With DD-r2SCAN, we obtain for V_Si–H_i in 3C-silicon carbide [F-43m] (ground-state structure at each charge state q) (remark: the spin is unsure; not checked against measurements) a relaxation volume (charge 0) of 4.0 Å³, a slope of the formation energy with tensile biaxial strain in the (001) plane (charge 0, minimum over orientations) of -92 meV/%, a slope of the formation energy with tensile biaxial strain in the (001) plane (charge 0, maximum over orientations) of -72 meV/%, a slope of the formation energy with tensile strain under uniaxial stress along [110] (charge 0, minimum over orientations) of -49 meV/% and a slope of the formation energy with tensile strain under uniaxial stress along [110] (charge 0, maximum over orientations) of -31 meV/%.